pseudomorphic Zr on Mo(100) (2 monolayers) was studied in r2SCAN+rVV10 (remark: the slab's magnetism may be an artefact), where its WF equals 4.13 eV, its closest film–substrate contact to Mo, first film layer equals 2.90 angstrom, its q_Bader per atom (first layer) equals 0.81 e, its unsigned Hirshfeld spin moment per atom in the outermost layer equals 0.59 Bohr magnetons and its E_d − E_F of the surface layer equals 1.61 eV.

Within RPBE//r2SCAN+rVV10, initially bare Cu(110), after adsorbing 16.7 N per nm² (0.72 nm² cell) (remark: a rebuilt layer, which a real surface needn't reach; r2SCAN+rVV10 missed its lab check on level shifts; the slab may be too thin) is found to have a WF of 4.97 eV and a ΔWF vs. unmodified surface of 0.67 eV.

pseudomorphic V on Rh(111) (2 monolayers) was studied in r2SCAN+rVV10 (remark: the slab's magnetism may be an artefact), where its WF equals 4.56 eV, its closest film–substrate contact to Rh, first film layer equals 2.56 angstrom, its q_Bader per atom (first layer) equals 0.52 e, its unsigned Hirshfeld spin moment per atom in the outermost layer equals 1.07 Bohr magnetons and its E_d − E_F of the surface layer equals 0.64 eV.

the clean Ni(100) surface after uptake of 16.7 H atoms/nm² (periodic surface cell, 0.96 nm² in area) was studied in RPBE//r2SCAN+rVV10 (remark: its electronic state is in doubt; r2SCAN+rVV10 missed its lab check on level shifts), where its WF equals 4.82 eV and its ΔWF vs. unmodified surface equals 0.04 eV.

An unsupported nanowire of diameter 0.77 nm with its axis along [111], made of gold (space group Fm-3m) (19 atoms per period) was studied in PBEsol on rescaled r2SCAN geometries (remark: this method missed its lab check on elements' work functions; partly reconstructed from the ideal cut), where its work function Φ equals 5.14 eV.

an adlayer of Cp on Si-terminated HfSi(210) (axes b < c < a) (slab area 2.14 × 10⁻¹⁴ cm² per cell) was studied in rev-vdW-DF2 (remark: a forced packing, past saturation), where its electron work function at a surface coverage of 4.7 nm⁻² equals 4.25 eV and its mean Bader partial charge summed over each adsorbate, at 4.7 adsorbates per square nanometer equals -0.55 e.

Ni/Si-terminated NiSi(111) with an adlayer of C atoms (slab area 1.16 × 10⁻¹⁴ cm² per cell) was studied in rev-vdW-DF2 (remark: lies above a mixture of thinner and denser layers in rev-vdW-DF2), where its electron work function at a surface coverage of 3.5 nm⁻² equals 4.85 eV and its mean Bader partial charge summed over each adsorbate, at 3.5 adsorbates per square nanometer equals -2.18 e.

atomic boron overlayer on the rhodium (211) surface (slab area 1.07 × 10⁻¹⁴ cm² per cell) was studied in rev-vdW-DF2 (remark: the surface itself rearranges), where its electron work function at a surface coverage of 3.7 nm⁻² equals 5.25 eV, its mean Bader partial charge summed over each adsorbate, at 3.7 adsorbates per square nanometer equals 0.22 e, its electron work function at a surface coverage of 9.4 nm⁻² equals 5.17 eV, its mean Bader partial charge summed over each adsorbate, at 9.4 adsorbates per square nanometer equals 0.28 e, its electron work function at a surface coverage of 10.3 nm⁻² equals 5.19 eV and its mean Bader partial charge summed over each adsorbate, at 10.3 adsorbates per square nanometer equals 0.27 e.